{"compound": "Au5MgSr", "space_group": "I-4m2", "system": "(100) surface plane, film thickness 7.1 Å", "method": "r²SCAN", "mean distance to the nearest neighbour [Å]": 2.801, "distance between the film's outermost nuclei [Å]": 5.971, "shortest distance between two atoms [Å]": 2.690}
{"compound": "HgMg2Te4Zn", "space_group": "P3m1", "system": "(11-20) surface plane, film thickness 11.2 Å", "method": "r²SCAN", "mean distance to the nearest neighbour [Å]": 2.714, "distance between the film's outermost nuclei [Å]": 9.779, "shortest distance between two atoms [Å]": 2.568}
{"compound": "AuPSr", "space_group": "P-6m2", "system": "(11-20) surface plane, film thickness 6.4 Å", "method": "r²SCAN", "mean distance to the nearest neighbour [Å]": 2.645, "distance between the film's outermost nuclei [Å]": 4.590, "shortest distance between two atoms [Å]": 2.414}
{"compound": "Ba3Bi4Sc2", "space_group": "C2/m", "system": "(110) surface plane, film thickness 13.8 Å", "method": "HSE06", "mean distance to the nearest neighbour [Å]": 3.045, "distance between the film's outermost nuclei [Å]": 12.81, "shortest distance between two atoms [Å]": 2.729}
{"compound": "LaPb", "space_group": "I41/amd", "system": "(001) surface plane, film thickness 11.0 Å", "method": "r²SCAN", "mean distance to the nearest neighbour [Å]": 3.362, "distance between the film's outermost nuclei [Å]": 8.623, "shortest distance between two atoms [Å]": 3.361}
{"compound": "Rh2CoSe6", "space_group": "C2/m", "system": "(110) surface, 14.3 Å film", "method": "PBEsol", "mean distance to the nearest neighbour [Å]": 2.364, "distance between the film's outermost nuclei [Å]": 13.68, "shortest distance between two atoms [Å]": 2.265}
{"compound": "Ag2LaZn", "system": "(11-20)-oriented film, about 11 Å thick, orientation given in the ordered crystal's axes, with lithium in place of the outermost silver", "method": "PBEsol", "mean distance to the nearest neighbour [Å]": 2.754, "height between the outermost atoms [Å]": 10.09, "distance from a replaced site to the nearest atom of the rest of the film [Å]": 2.648}
{"compound": "Cu2Ge2Mg2Y", "space_group": "R-3m", "system": "(11-20) surface plane, film thickness 6.3 Å", "method": "r²SCAN", "remark": "doubtful: the cells may differ in a second way, such as a distortion that only some of them made, so their differences needn't come from the stated change", "mean distance to the nearest neighbour [Å]": 2.597, "shortest distance between two atoms [Å]": 2.413}
{"compound": "Co4Fe", "space_group": "P-3m1", "system": "(0001) surface plane, film thickness 20.2 Å", "method": "PBEsol", "mean distance to the nearest neighbour [Å]": 2.423, "distance between the film's outermost nuclei [Å]": 18.04, "shortest distance between two atoms [Å]": 2.391}
{"compound": "Au6In2Sn", "space_group": "C2/m", "system": "(010) surface plane, film thickness 8.0 Å", "method": "r²SCAN", "mean distance to the nearest neighbour [Å]": 2.812, "distance between the film's outermost nuclei [Å]": 5.734, "shortest distance between two atoms [Å]": 2.788}
{"compound": "CoRu2Sc3", "system": "(110)-oriented film, ~9 Å thick ({110} of the parent cubic lattice), outermost Co replaced by Rh", "method": "PBEsol", "mean distance to the nearest neighbour [Å]": 2.658, "height between the outermost atoms [Å]": 6.680, "distance from a replaced site to the nearest atom of the rest of the film [Å]": 2.632}
{"compound": "Cd2MgSe3", "space_group": "Imm2", "system": "(010) surface plane, film thickness 19.2 Å", "method": "HSE06", "mean distance to the nearest neighbour [Å]": 2.592, "distance between the film's outermost nuclei [Å]": 17.42, "shortest distance between two atoms [Å]": 2.551}
{"compound": "Fe2Ni3Pt2", "space_group": "C2/m", "system": "(100) surface plane, film thickness 4.1 Å", "method": "PBEsol", "mean distance to the nearest neighbour [Å]": 2.437, "distance between the film's outermost nuclei [Å]": 2.911, "shortest distance between two atoms [Å]": 2.410}
{"compound": "Al2Ru", "space_group": "I4/mmm", "system": "(001) surface plane, film thickness 4.2 Å", "method": "r²SCAN", "mean distance to the nearest neighbour [Å]": 2.578, "distance between the film's outermost nuclei [Å]": 2.662, "shortest distance between two atoms [Å]": 2.578}
{"compound": "AgF2", "space_group": "I4/mcm", "system": "(101) surface, 3.7 Å film", "method": "r²SCAN", "mean distance to the nearest neighbour [Å]": 2.041, "distance between the film's outermost nuclei [Å]": 2.982, "shortest distance between two atoms [Å]": 2.023}
{"compound": "Fe2Ir", "space_group": "Cmcm", "system": "(001) surface plane, film thickness 6.0 Å", "method": "PBEsol", "remark": "not the ground state; doubtful", "mean distance to the nearest neighbour [Å]": 2.524, "distance between the film's outermost nuclei [Å]": 4.234, "shortest distance between two atoms [Å]": 2.501}
{"compound": "AlTaTiW", "space_group": "F-43m", "system": "(110) surface plane, film thickness 6.7 Å", "method": "r²SCAN", "mean distance to the nearest neighbour [Å]": 2.711, "distance between the film's outermost nuclei [Å]": 4.556, "shortest distance between two atoms [Å]": 2.630}
{"compound": "lithium oxide (Li2O)", "space_group": "Pnma", "system": "(010) surface plane, film thickness 7.7 Å", "method": "HSE06", "mean distance to the nearest neighbour [Å]": 1.865, "distance between the film's outermost nuclei [Å]": 7.025, "shortest distance between two atoms [Å]": 1.795}
{"compound": "AsIrSb", "space_group": "P21/c", "system": "(001) surface plane, film thickness 8.8 Å", "method": "r²SCAN", "mean distance to the nearest neighbour [Å]": 2.458, "distance between the film's outermost nuclei [Å]": 7.060, "shortest distance between two atoms [Å]": 2.361}
{"compound": "HgI2Pb2S2", "space_group": "C2/m", "system": "(010) surface plane, film thickness 8.9 Å", "method": "HSE06", "mean distance to the nearest neighbour [Å]": 2.667, "distance between the film's outermost nuclei [Å]": 7.323, "shortest distance between two atoms [Å]": 2.353}
{"compound": "AlBaGa", "space_group": "P4/nmm", "system": "(100) surface plane, film thickness 4.4 Å", "method": "r²SCAN", "mean distance to the nearest neighbour [Å]": 2.797, "distance between the film's outermost nuclei [Å]": 2.757, "shortest distance between two atoms [Å]": 2.563}
{"compound": "Cu4Ni4Pd", "space_group": "I4/mmm", "system": "(110) surface plane, film thickness 10.7 Å", "method": "r²SCAN", "mean distance to the nearest neighbour [Å]": 2.438, "distance between the film's outermost nuclei [Å]": 9.102, "shortest distance between two atoms [Å]": 2.374}
{"compound": "MgTiIrAl", "space_group": "F-43m", "system": "(110) surface, 17.5 Å film", "method": "r²SCAN", "mean distance to the nearest neighbour [Å]": 2.631, "distance between the film's outermost nuclei [Å]": 16.92, "shortest distance between two atoms [Å]": 2.496}
{"compound": "Ag2AlY", "space_group": "Fm-3m", "system": "(110) surface plane, film thickness 11.9 Å", "method": "r²SCAN", "mean distance to the nearest neighbour [Å]": 2.863, "distance between the film's outermost nuclei [Å]": 9.981, "shortest distance between two atoms [Å]": 2.776}